Calculations on the reaction Rh(acac)(cod)* → Rh(cod)* + acac* on Rh(111) precovered with 10.2 H per nm² (1.57 nm² cell, acac: acetylacetonate, cod: 1,5-cyclooctadiene) with harmonic transition-state theory on rev-vdW-DF2 (remark: this method missed its lab check on clean surfaces' barriers; DFT didn't follow the whole path; may be too fast, as any rise to the separated fragments isn't counted) yield a log10(kf/s⁻¹) at 200 °C of 9.7, a log10(kf/s⁻¹) at 300 °C of 10.3 and a log10(kf/s⁻¹) at 400 °C of 10.8. Calculations on the reaction Mo((CH3)3CN)2(CH3)Cl* → Mo((CH3)3CN)2Cl* + CH3* on Mo(110) with harmonic transition-state theory on optB88-vdW//rev-vdW-DF2 (remark: the same calculation in rev-vdW-DF2 missed its lab check on barriers; a ligand is bound by another atom than usual; further bonds break past the saddle) yield a log10(kf/s⁻¹) at 200 °C of 11.2, a log10(kf/s⁻¹) at 300 °C of 11.5 and a log10(kf/s⁻¹) at 400 °C of 11.7. With harmonic transition-state theory on optB88-vdW//rev-vdW-DF2, we obtain for the reaction Al(CH3)F2* → Al(CH3)F* + F* on Al-terminated RuAl(100) (remark: the same calculation in rev-vdW-DF2 missed its lab check on barriers) a log10(kf/s⁻¹) at 200 °C of 2.6, a log10(kf/s⁻¹) at 300 °C of 4.6, a log10(kf/s⁻¹) at 400 °C of 5.9, a 300 °C reverse rate constant per site at unit coverages, log10(k/s⁻¹) of 10.4 and a log10 of the reaction probability per incident gas molecule at 300 °C of 0.0. Calculations on the reaction Al(CH2CHCH2)(N(CH3)2)* → Al(N(CH3)2)* + CH2CHCH2* on Al/Co-terminated CoAl(110) with harmonic transition-state theory on rev-vdW-DF2 (remark: this method missed its lab check on barriers) yield a log10(kf/s⁻¹) at 200 °C of 11.8, a log10(kf/s⁻¹) at 300 °C of 12.3, a log10(kf/s⁻¹) at 400 °C of 12.6 and a 300 °C reverse rate constant per site at unit coverages, log10(k/s⁻¹) of 8.2. Calculations on CH₃N(C)CH₂CNC(a) → CH₃N(C)CH₂C(a) + CN(a) on the nickel (111) surface with harmonic transition-state theory on RPBE//rev-vdW-DF2 yield a log10(kf/s⁻¹) at 200 °C of 8.8, a log10(kf/s⁻¹) at 300 °C of 9.6, a log10(kf/s⁻¹) at 400 °C of 10.2 and a 300 °C reverse rate constant per site at unit coverages, log10(k/s⁻¹) of 5.4. Calculations on CH₃CHCH₂* dissociation to CH₃CCH₂* and H* on the Mo/N termination of β-Mo₂N(001) with harmonic transition-state theory on r2SCAN+rVV10//rev-vdW-DF2 (remark: the same calculation in rev-vdW-DF2 missed its lab check on barriers) yield a log10(kf/s⁻¹) at 200 °C of 8.9, a log10(kf/s⁻¹) at 300 °C of 9.7, a log10(kf/s⁻¹) at 400 °C of 10.2, a 300 °C reverse rate constant per site at unit coverages, log10(k/s⁻¹) of 7.6 and a log10 of the reaction probability per incident gas molecule at 300 °C of 0.0. Calculations on detachment of the C(CHCH₃)CHCHCHCH ring from Ru(cyclo[C(CHCH₃)CHCHCHCH])* on Ru(0001), with both the ring and Ru remaining adsorbed with harmonic transition-state theory on RPBE//rev-vdW-DF2 (remark: the barrier may be too low, as DFT didn't follow the whole path) yield a log10(kf/s⁻¹) at 200 °C of 7.9, a log10(kf/s⁻¹) at 300 °C of 8.8, a log10(kf/s⁻¹) at 400 °C of 9.4 and a 300 °C reverse rate constant per site at unit coverages, log10(k/s⁻¹) of 3.9. Calculations on the surface reaction Si₃H₈_ads → SiH₃SiH₂SiH₂_ads + H_ads on NiSi(010) terminated by both Ni and Si atoms (axis convention b < a < c) with harmonic transition-state theory on rev-vdW-DF2 (remark: this method missed its lab check on barriers; an adsorbate has partly split; the barrier may be too low, as DFT didn't follow the whole path) yield a log10(kf/s⁻¹) at 200 °C of 11.1, a log10(kf/s⁻¹) at 300 °C of 11.6 and a log10(kf/s⁻¹) at 400 °C of 11.9. Calculations on the reaction (MeCp)* → cyclo[C(CH2)CHCHCHCH]* + H* on Ir(211) with harmonic transition-state theory on r2SCAN+rVV10//rev-vdW-DF2 (remark: the same calculation in rev-vdW-DF2 missed its lab check on barriers) yield a log10(kf/s⁻¹) at 200 °C of 7.7, a log10(kf/s⁻¹) at 300 °C of 8.7, a log10(kf/s⁻¹) at 400 °C of 9.5 and a 300 °C reverse rate constant per site at unit coverages, log10(k/s⁻¹) of 2.3. Calculations on the surface reaction PF₃_ads → PF₂_ads + F_ads on NiAl(110), Al/Ni termination with harmonic transition-state theory on optB88-vdW//rev-vdW-DF2 (remark: the same calculation in rev-vdW-DF2 missed its lab check on barriers) yield a log10(kf/s⁻¹) at 200 °C of 6.9, a log10(kf/s⁻¹) at 300 °C of 8.0, a log10(kf/s⁻¹) at 400 °C of 8.8, a 300 °C reverse rate constant per site at unit coverages, log10(k/s⁻¹) of 5.8 and a log10 of the reaction probability per incident gas molecule at 300 °C of -0.4. With harmonic transition-state theory on optB88-vdW//rev-vdW-DF2, we obtain for the reaction TiCp2* → Ti(cyclo[CCHCHCHCH])(Cp)* + H* on Si-terminated C54-TiSi2(111) (remark: the same calculation in rev-vdW-DF2 missed its lab check on barriers) a log10(kf/s⁻¹) at 200 °C of 7.0, a log10(kf/s⁻¹) at 300 °C of 7.8, a log10(kf/s⁻¹) at 400 °C of 8.4 and a 300 °C reverse rate constant per site at unit coverages, log10(k/s⁻¹) of 3.5. With harmonic transition-state theory on r2SCAN+rVV10//rev-vdW-DF2, we obtain for loss of the Cl ligand from Al(CH₃CH(CH₃)O)Cl* to form Al(CH₃CH(CH₃)O)* and Cl* on Al-terminated gamma-TiAl(110) (remark: the same calculation in rev-vdW-DF2 missed its lab check on barriers; the slab's lower magnetic state isn't used) a log10(kf/s⁻¹) at 200 °C of 3.3, a log10(kf/s⁻¹) at 300 °C of 5.1, a log10(kf/s⁻¹) at 400 °C of 6.3 and a 300 °C reverse rate constant per site at unit coverages, log10(k/s⁻¹) of 12.1. Calculations on the reaction MoCl4* → MoCl3* + Cl* on Si-terminated Mo3Si(110) with harmonic transition-state theory on r2SCAN+rVV10//rev-vdW-DF2 (remark: the same calculation in rev-vdW-DF2 missed its lab check on barriers; it probably has a faster way to split) yield a log10(kf/s⁻¹) at 200 °C of 11.7, a log10(kf/s⁻¹) at 300 °C of 11.9, a log10(kf/s⁻¹) at 400 °C of 12.1, a 300 °C reverse rate constant per site at unit coverages, log10(k/s⁻¹) of 7.2 and a log10 of the reaction probability per incident gas molecule at 300 °C of 0.0. Calculations on *SiIN(CH₃)₂ → *N(CH₃)₂ + *SiI on the Si-terminated (112) facet of tetragonal-phase MoSi₂ with harmonic transition-state theory on rev-vdW-DF2 (remark: this method missed its lab check on barriers) yield a log10(kf/s⁻¹) at 200 °C of 11.8, a log10(kf/s⁻¹) at 300 °C of 12.0 and a log10(kf/s⁻¹) at 400 °C of 12.2. Calculations on the reaction N(CH3)2* + HCOOH* → HN(CH3)2* + HCOO* on W(110) with harmonic transition-state theory on RPBE//rev-vdW-DF2 yield a log10 k_fwd (s⁻¹ per site, unit coverages) at 200 °C of 8.0, a log10 k_fwd (s⁻¹ per site, unit coverages) at 300 °C of 8.9, a log10 k_fwd (s⁻¹ per site, unit coverages) at 400 °C of 9.5 and a 300 °C reverse rate constant per site at unit coverages, log10(k/s⁻¹) of 4.7. Calculations on the reaction Al(CH3)(Cp)* → Al(CH3)* + (Cp)* on Al/Sc-terminated Al3Sc(111) with harmonic transition-state theory on RPBE//rev-vdW-DF2 yield a log10(kf/s⁻¹) at 200 °C of 12.5, a log10(kf/s⁻¹) at 300 °C of 12.6, a log10(kf/s⁻¹) at 400 °C of 12.7 and a 300 °C reverse rate constant per site at unit coverages, log10(k/s⁻¹) of 4.4.